DFT results

formula  symmetry  theory  remark  result  lab value
Sc₃GaS  Cmcm  r2SCAN  the magnetic order is undecided  max. atomic moment 0.05 μ_B; saturation magnetic polarisation Js 0.03 T; unsigned degree of spin polarisation at EF 1 %; energy of the lowest non-ferromagnetic order relative to the ferromagnetic state 1 meV per magnetic atom  -
Cu2B2SeS3  C2  r2SCAN+rVV10  -  ΔHf -0.39 eV/atom  -
zircon-type ZrSiO₄  -  HSE06  -  ΔHf -3.29 eV/atom  formation enthalpy -2033.4 kJ/mol (zircon, 298 K)
RbAlP  P6₃/mmc  r2SCAN  -  density 2.53 g/cm³; E_hull (compound itself excluded from the hull) 222 meV atom⁻¹; cohesive energy per atom 2.99 eV/atom; DOS(EF) 0.14 per eV per atom  -
CuMg₁₄CdO₁₆  Pmmm  r2SCAN+U  -  density 4.17 g/cm³; E_hull (compound itself excluded from the hull) 37 meV atom⁻¹  -
Sc2Mo  P4/nmm  r2SCAN, for the best-conducting or the mean polarisation  above a zero of ε1 at 1.90 eV that is too damped to count  energy of the first plasmon for the polarisation of highest conductivity or averaged over polarisations 11.60 eV  -
copper magnesium tin selenide  I4̄  r2SCAN+rVV10  -  bulk elastic modulus 62 GPa  -
SnNb5Se8  C2/m  r2SCAN  -  bulk elastic modulus 72 GPa  -
PbS₃  P2₁/m  r2SCAN+rVV10  -  atomic volume 26.6 Å³/atom  -
Hg₂BeTe₃(010) surface  Cmc2₁  r2SCAN  -  surface energy γ 0.18 J/m²  -
MgInGaO₄  R3m  r2SCAN  -  calculated energy band gap 2.74 eV  -
ilmenite LN  -  r2SCAN  -  lattice thermal conductivity along the most conductive direction at room temperature (dispersion-corrected r2SCAN) 3.21 W/m·K  -
LiTiO2  Fd-3m  r2SCAN, from the optical spectrum  -  free-carrier plasma energy 1.35 eV  -
MgZnTe₂  P4̄m2  HSE06  -  calculated smallest direct band-gap energy Eg,dir 2.55 eV  -
BiScO₄  I4₁md  r2SCAN+rVV10  -  magnetic moment per atom 0.00 μ_B/atom  -
LuPtSn  P6̄2m  anisotropic Eliashberg theory in r2SCAN  -  anisotropic Migdal–Eliashberg critical temperature Tc calculated with r²SCAN 0.0 K  -